[HISS + transition-state theory with a kT/h prefactor] an O vacancy near the interface of amorphous SiO2 on amorphous InGaZnO4 (model 2), 5.4 Å into the amorphous SiO2 from interface 1, total charge 0, reaction: Si-Si + HCl → Si-Cl + H-Si (remark: one path at one site in one model; may include a change elsewhere in the stack; not checked against measurements): base-10 logarithm of the zero-point-corrected forward rate in s⁻¹ at 125 °C = -10.1, base-10 logarithm of the zero-point-corrected forward rate in s⁻¹ at 400 °C = -0.5, log10 of the ZPE-corrected reverse rate constant in s⁻¹ at 125 °C = -5.8, log10 of the ZPE-corrected reverse rate constant in s⁻¹ at 400 °C = 2.1
[r²SCAN + transition-state theory with a kT/h prefactor] an O vacancy near the interface of amorphous SiO2 on rutile SnO2(101), 0.3 Å into the rutile SnO2 from interface 1, total charge +1, reaction: H in the O vacancy → the vacancy + H on a nearby anion (remark: one path at one site in one model; not checked against measurements): base-10 logarithm of the zero-point-corrected forward rate in s⁻¹ at 125 °C = 2.0, base-10 logarithm of the zero-point-corrected forward rate in s⁻¹ at 400 °C = 6.7
[r²SCAN+rVV10 + transition-state theory with a kT/h prefactor] host In-O bond close to the interface of an amorphous HfO₂ film on amorphous In₃GaZn₂O₈, 2.3 Å into the amorphous In3GaZn2O8 from interface 1, total charge 0, reaction: In-O + H2 → In-H + H-O (remark: one path at one site in one model; the bonds that change differ from those named; not checked against measurements): base-10 logarithm of the zero-point-corrected forward rate in s⁻¹ at 125 °C = -0.5, base-10 logarithm of the zero-point-corrected forward rate in s⁻¹ at 400 °C = 5.2, log10 of the ZPE-corrected reverse rate constant in s⁻¹ at 125 °C = 9.1, log10 of the ZPE-corrected reverse rate constant in s⁻¹ at 400 °C = 10.9
[HISS + transition-state theory with a kT/h prefactor] near-interface Si dangling bond with three C neighbours at nitrided SiO₂ on the (0001) and (000-1) faces of 4H-SiC, 0.7 Å into the 4H-SiC from interface 1, the Si face, (0001), of 4H-SiC against nitrided SiO2, total charge 0, reaction: Si-H → bare Si + H in a nearby bond (remark: one path at one site in one model; the bonds that change differ from those named; the same calculation in HSE06 missed its lab check): base-10 logarithm of the zero-point-corrected forward rate in s⁻¹ at 125 °C = -45.1, base-10 logarithm of the zero-point-corrected forward rate in s⁻¹ at 400 °C = -21.2, log10 of the ZPE-corrected reverse rate constant in s⁻¹ at 125 °C = 8.4, log10 of the ZPE-corrected reverse rate constant in s⁻¹ at 400 °C = 10.5
[HSE06 + transition-state theory with a kT/h prefactor] oxygen vacancy near the a-Al₂O₃/a-InGa₃Zn₂O₈ interface, 5.1 Å into the amorphous Al2O3 from interface 2, total charge 0, reaction: the O vacancy + H2 → 2 H on its cations (remark: one path at one site in one model; the reactants have a lower arrangement; not checked against measurements): base-10 logarithm of the zero-point-corrected forward rate in s⁻¹ at 125 °C = 3.3, base-10 logarithm of the zero-point-corrected forward rate in s⁻¹ at 400 °C = 7.5
[HSE06 + transition-state theory with a kT/h prefactor] interfacial Ge dangling bond (O₂Ge back-bonds) at the Ge(001)/GeO₂ interface, structural model 2, 1.1 Å into the amorphous GeO2 from interface 1, total charge 0, reaction: Ge• + H2 → Ge-H + H (remark: one path at one site in one model; not checked against measurements): base-10 logarithm of the zero-point-corrected forward rate in s⁻¹ at 125 °C = -1.7, base-10 logarithm of the zero-point-corrected forward rate in s⁻¹ at 400 °C = 4.5
[LC-ωPBE + transition-state theory with a kT/h prefactor] Si dangling bond back-bonded to two Si and one O near the interface of the HfO₂/SiO₂/Si(001) stack, 0.6 Å into the Si from interface 1, the upper (001) face of Si against SiO2, total charge 0, reaction: Si• + HF → Si-F + H (remark: one path at one site in one model; the molecule starts bonded to another atom; the released atom ends up bonded, not free; not checked against measurements): base-10 logarithm of the zero-point-corrected forward rate in s⁻¹ at 125 °C = -11.5, base-10 logarithm of the zero-point-corrected forward rate in s⁻¹ at 400 °C = -1.3
[RPBE + transition-state theory with a kT/h prefactor] As DB with one Al, one Ga and one In back bond near the Al₂O₃/As-terminated In₀.₅Ga₀.₅As(001) interface, 1.1 Å into the In0.5Ga0.5As from interface 1, the upper As-terminated (001) face of In0.5Ga0.5As against Al2O3, total charge 0, reaction: As-H → bare As + H on a nearby anion (remark: one path at one site in one model; not checked against measurements): base-10 logarithm of the zero-point-corrected forward rate in s⁻¹ at 125 °C = 3.7, base-10 logarithm of the zero-point-corrected forward rate in s⁻¹ at 400 °C = 7.7